DFT-HSE06 gives a two-dimensional structure of Y2OSe2 (in the Bi2OSe2 lattice) an electron affinity of 4.0 eV.
HSEsol predicts that a two-dimensional structure of TiSe2 has an electron affinity of 5.4 eV.
HSE06@PBE gives a sheet of PbCl2 an electron affinity of 4.0 eV.
r²SCAN+D3(BJ) gives a two-dimensional structure of Mg2SnSe6O (remark: doubtful) an electron affinity of 4.6 eV.
PW91 gives a sheet of BiSb3S6 (+0.8% biaxial strain in its plane) an electron affinity of 5.2 eV.
PBE0@PBE predicts that a sheet of WO2 has an electron affinity of 4.3 eV.
DFT-r2SCAN predicts that a two-dimensional structure of GeSb2Te4 (biaxial in-plane strain ε = +3%) (remark: doubtful) has an electron affinity of 4.6 eV.
DFT-HSE06 gives a two-dimensional structure of CrFeBr6 (remark: not the ground state; doubtful) an electron affinity of 5.1 eV.
DFT-r2SCAN predicts that a two-dimensional structure of HfSSe has an electron affinity of 5.1 eV.
PBE0@PBE predicts that a two-dimensional structure of Bi2S3 (biaxial in-plane strain ε = -1%) has an electron affinity of 4.7 eV.
DFT-HSE06 gives a sheet of GaTe (+0.8% biaxial strain in its plane) an electron affinity of 3.6 eV.
DFT-HSE06 predicts that a two-dimensional structure of ZrSe2 has an electron affinity of 4.9 eV.
DFT-r2SCAN predicts that a two-dimensional structure of ZrSnSe4 (biaxial in-plane strain ε = +1.5%) has an electron affinity of 6.2 eV.
DFT-HSE06 gives a two-dimensional structure of Cu2ReBr6 an electron affinity of 4.8 eV.
DFT-PBE predicts that a sheet of GeSnS2Se2 (+2.4% biaxial strain in its plane) has an electron affinity of 5.7 eV.
DFT-PBE predicts that a sheet of PtSe2 has an electron affinity of 4.4 eV.